AM05+SOC gives La4PoTe3 (Pm-3m) (remark: doubtful: it includes the strain energy of another functional's geometry) an energy of mixing from LaPo and LaTe in the Fm-3m structure of 6.682 meV/atom.
PET-MAD-S 1.6 (machine-learned potential) gives La2PoTe (P4/mmm) an energy of mixing from LaPo and LaTe in the Fm-3m structure of 18.08 meV/atom.